- amorphous 2:1:2 indium-gallium-zinc oxide, O atom (bonded to 2 In and 2 Zn; 3.03 Å from the defect) at an O vacancy with one H 3.2 Å away (charge -1; as H on metal; the missing O was bonded to 1 In, 1 Ga and 2 Zn; the metals nearest to the vacant site are Ga at 1.5 Å, In at 1.9 Å, Zn at 2.2 Å, In at 3.0 Å and In at 3.6 Å): HSE06 on r2SCAN geometries (remark: such values missed their lab check; a learned potential made the glass; metals trap two of the electrons, and in HSE06 such forms are almost never as stable as charge +1) ¹⁷O NMR quadrupolar coupling parameter C_Q -2.60 MHz
- the reaction AlH(CH3)2* → Al(CH3)2* + H* on Al-terminated θ-CuAl2(001) precovered with 6.8 I per nm², 1.46 nm² cell: harmonic transition-state theory on optB88-vdW//rev-vdW-DF2 (remark: the same calculation in rev-vdW-DF2 missed its lab check on clean surfaces' barriers; the surface itself rearranges; the layer rearranges into a higher form than its reference, and a lower one may exist) log10 of the reverse rate coefficient in s⁻¹ per surface site at 300 °C, for unit coverages of the reacting species 3.3
- amorphous In-Zn oxide (In:Zn = 1:2), Zn atom (bonded to 5 O; to 4 O without the defect; 3.07 Å from the defect) at an O vacancy holding one H (charge +1; as H on metal; the missing O was bonded to 1 In and 3 Zn; nearest metals Zn at 1.7 Å, Zn at 2.0 Å, Zn at 2.3 Å, In at 2.8 Å and In at 3.1 Å): LAK on r2SCAN geometries (remark: such values missed their lab check; a learned potential made the glass; includes a lasting rearrangement of the glass) C_Q (e²qQ/h) of ⁶⁷Zn 15.9 MHz
- Al(N(CH3)2)I adsorbed on Al-terminated D023-ZrAl3(110): rev-vdW-DF2 total net Bader charge summed over the adsorbate atoms -0.67 e, ΔΦ (after minus before adsorption) at one adsorbate per 1.47 nm² -0.10 eV, harmonic ν_max of the adsorbate 2980 cm-1
- monoclinic HfO2, barium–nitrogen complex (Ba_Hf–N_O), minimum-energy configuration at every charge state: HSE (remark: not checked against measurements) change in charged-state formation energy at EF = VBM, q = -1, hydrostatic ΔV/V = -1.5% 371 meV, change in charged-state formation energy at EF = VBM, q = -1, hydrostatic ΔV/V = +1.5% -384 meV, strain-induced shift in formation energy under -2% in-plane biaxial strain on (001), q = -1, EF = E_VBM 703 meV, strain-induced shift in formation energy under +2% in-plane biaxial strain on (001), q = -1, EF = E_VBM -673 meV, change in defect formation energy at -1% strain under uniaxial stress along [100], charge state -1, Fermi level at the VBM 87 meV, change in defect formation energy at +1% strain under uniaxial stress along [100], charge state -1, Fermi level at the VBM -106 meV
- Mo2C [Pbcn], interstitial tin diffusion, a < c < b: optB86b-vdW on r2SCAN geometries (remark: not checked against measurements) diffusion barrier along [001] 0.71 eV, barrier to long-range 3D migration 2.02 eV, formation energy of the highest transition state for Sn migration, referenced to bulk Sn 8.08 eV
- PtAl2 [Fm-3m], fluorite structure, uniaxial tension along [211], all other stress components relaxed: r²SCAN true stress in tension at 1% strain 1.26 GPa, true stress in tension at 2.5% strain 3.03 GPa, true stress in tension at 5% strain 6.00 GPa, true stress in tension at 6.2% strain 6.97 GPa
- reaction of MoO2BrF with HF to form MoO2F2 and HBr in the gas phase: ωB97X-D3(BJ) 298 K reaction entropy at 1 bar -3.6 J/(mol K), ΔZPE_rxn -4.9 kJ/mol
- ceria (CeO2), vacant oxygen site, total magnetic moment 1 μB for q = +1 and 2 μB for q = 0: DD-r2SCAN ε(+/0) − Ev 3.04 eV, Ec − ε(+/0) 0.56 eV
- zinc-blende ZnSe [F-43m], indium–hydrogen complex (In_Zn–H_i), charge 0, C3v symmetry, local vibrational mode: the 2nd highest of 2, a bend or wag of H across its bond to In, 2-fold degenerate: RPBE at r2SCAN's lattice harmonic wavenumber for a supercell of 64 lattice sites with single-k-point sampling 670 cm-1
- In2O3 (Ia-3) with Bi on 1.56% of the In sites (4.8×10²⁰ cm⁻³), periodic array of neutral dopants, site beside 6 O, at the undoped r2SCAN lattice, site symmetry -3, no spin-orbit coupling: r²SCAN (remark: not checked against measurements; another form is close in energy, and other methods may prefer it; the conduction band edge is ill-defined) shift of the lowest split CBM level upon doping -0.823 eV, spectral weight of the lowest sublevel of the split CBM 29 %, dopant-induced shift of the second-lowest CBM sublevel 0.271 eV, spectral weight of the first excited sublevel of the split conduction band minimum (CBM) 70 %
- amorphous gallium zinc oxide with an atomic Ga:Zn ratio of 1:1, O atom (bonded to 1 Ga and 2 Zn; 3.87 Å from the defect) at an O vacancy holding two H (charge +2; as one H on metal and a hydroxyl; the missing O was bonded to 2 Ga and 1 Zn; nearest metals Ga at 1.8 Å, Zn at 2.2 Å, Ga at 2.9 Å, Zn at 3.1 Å and Ga at 3.2 Å): LAK on r2SCAN geometries (remark: such values missed their lab check; a learned potential made the glass) ¹⁷O NMR quadrupolar coupling parameter C_Q 3.51 MHz
- bare a-Al2O3, surface Al atom (bonded to 4 O, and to O of the adsorbate; 1.1 Å below the adsorbate-free surface's top heavy atom) beside intact adsorbed MeOH, surface coverage 0.90 nm⁻²: r2SCAN on r2SCAN+rVV10 geometries (remark: one small patch, and a learned potential made the glass; at best metastable, as a reacted form is lower) Bader effective charge of aluminum in the ground state 2.49 e, QTAIM charge of Al in the presence of the core hole, including the hole's charge 2.96 e
- gaseous Ti(MeCp)H3⁻, doublet, anion of: trihydrido(methylcyclopentadienyl)titanium: ωB97X-D3(BJ) min. Ti-C distance (centre to ligand) 2.351 Å, maximum centre-to-ligand Ti–C distance 2.471 Å, min. Ti-H distance (centre to ligand) 1.793 Å, maximum centre-to-ligand Ti–H distance 1.820 Å, H-Ti-H bond angle (min.) 99 deg, largest hydrogen–titanium–hydrogen bond angle 109 deg
- reaction Ir(C2H4)2(Cp)* → Ir(C2H4)2* + (Cp)* on Ir(211) precovered with 7.7 CO per nm², surface cell area 1.82 nm²: optB88-vdW//rev-vdW-DF2 (remark: the same calculation in rev-vdW-DF2 missed its lab check on clean surfaces' barriers; the barrier may be too high, as the path starts above the reactants' lowest state; the clean surface was searched harder than the layer; DFT didn't follow the whole path; it binds differently on the clean surface) transition-state energy relative to that on the clean surface, both referenced to the gas phase 5.63 eV
- HfZrO4 [Pc], yttrium–yttrium complex (Y_Zr–Y_Zr), polar orthorhombic phase, Hf and Zr in alternate (001) planes, charge -1, spin 1/2, about C1 symmetry, nucleus: O with 2 Hf at 2.05 to 2.25 Å and 1 Zr at 2.18 Å, 2.38 Å from the atom with the most spin: HSE (remark: this charge is never the stable one) isotropic ¹⁷O hyperfine constant A_iso -34.9 MHz, anisotropic part b of the ¹⁷O hyperfine interaction (A∥ = a_iso + 2b) -38.4 MHz, quadrupolar coupling constant χ of oxygen-17 -3.69 MHz, EFG asymmetry parameter η 0.53, Voronoi atomic spin population ρ 0.232 electrons, integrated s spin density inside the atomic PAW sphere 0.006 electrons
- amorphous indium gallium oxide with an atomic In:Ga ratio of 3:1, In atom (bonded to 5 O; to 6 O without the defect; 2.55 Å from the defect) at an O vacancy holding two H (charge 0; as two H on metals; the missing O was bonded to 2 In and 2 Ga; nearest metals Ga at 1.8 Å, In at 2.3 Å, Ga at 2.5 Å, In at 2.6 Å and Ga at 3.5 Å): HSE06 on r2SCAN geometries (remark: such values missed their lab check, which had only other elements; a learned potential made the glass; the sign means little, as η is near 1) ¹¹⁵In quadrupole coupling C_Q (eQV_zz/h) -230 MHz
- interstitial O near the interface of amorphous ZrO2 on amorphous Al2O3, 4.9 Å into the amorphous Al2O3 from interface 1, bonded to 2 Al + 1 O at charge +2, bonded to 4 Al at charge -2: HISS (remark: one site in one model; a metastable level in HSE06; includes a wider rearrangement of the stack; not converged with the cell's size; the same calculation in HSE06 missed its lab check) thermodynamic transition level ε(0/-1) relative to the valence band maximum of amorphous ZrO2 2.87 eV, thermodynamic transition level ε(-1/-2) relative to the valence band maximum of amorphous ZrO2 2.10 eV
- bare Mo(110), band of the antisymmetric W-F stretch of F bonded to Mo and W (2 modes per cell) at the reacting site before the step WF5* → WF4* + F* (earlier: WF6 dissociates at its bond to F), 1.1 nm² cell: GGA-PBEsol avg. bond length (stretching bonds) 1.980 Å
- β-Ga2O3 [C2/m], calcium–tin complex (Ca_Ga–Sn_Ga), charge +1, spin 1/2, on the Ga site with 6 O at a mean 2.00 Å and the Ga site with 6 O at a mean 2.00 Å, about C1 symmetry, nucleus: Sn with 6 O at 2.02 to 2.10 Å, part of the defect, 5.03 Å from the atom with the most spin: DD-PBE0 on HSE06 geometries (remark: the isotropic part lacks core polarization) isotropic component of the tin-119 hyperfine tensor 3.08 MHz, anisotropic ¹¹⁹Sn hyperfine coupling constant b (A∥ = a + 2b) -0.31 MHz
- (101) surface of α-cristobalite SiO2 with 4.9 F/nm², etch step (*O)SiF3 + Cl(g) → *O• + SiClF3(g) (Cl• breaking the last Si-O back bond, from the Si side; once the site has reacted with 2 HF), 1.63 nm² surface cell: HSE06-D3(BJ)//r2SCAN+rVV10 with a ωB97M-V cluster correction (remark: not checked against measurements; without the halogen atom's spin-orbit coupling) E_ads before reaction (negative = bound) -0.18 eV, reaction energy at infinite separation of both reactants and products 1.44 eV, reaction energy to the adsorbed products, referenced to the separated reactants, excluding desorption 1.05 eV
- Si2H6(a) → SiH3SiH2(a) + H(a) on Si-terminated t-WSi2(112) predosed to a coverage of 8.0 Cl atoms/nm², surface cell area 1.24 nm²: rev-vdW-DF2 (remark: this method missed its lab check on clean surfaces' barriers; the surface itself rearranges; the layer has a lower arrangement that the search missed; the saddle has no imaginary mode on a rigid slab; may include a further rebuilding of the surface) forward activation barrier from the adsorbed reactant 0.54 eV
- the reaction SiH2F2* → SiHF2* + H* on Rh(100): harmonic transition-state theory on rev-vdW-DF2 (remark: this method missed its lab check on barriers; it probably has a faster way to split; no saddle was found on the path; a reactant or product has no intact minimum) log10 of the reverse rate coefficient in s⁻¹ per surface site at 300 °C, for unit coverages of the reacting species 0.7
- deprotonation of [Cd(C2H8N2)(H2O)4]²⁺ in water to give [Cd(C2H8N2)(OH)(H2O)3]⁺ and H⁺, ligand, in any protonation state: ethylenediamine: r2SCAN-D4/SMD//B3LYP-D4 with 12 explicit outer waters (remark: the same calculation in ωB97M-V/SMD missed its lab check; the method's mean absolute error on like measurements is 2.6 log units) negative base-10 logarithm of the acid dissociation constant at 25 °C 6.6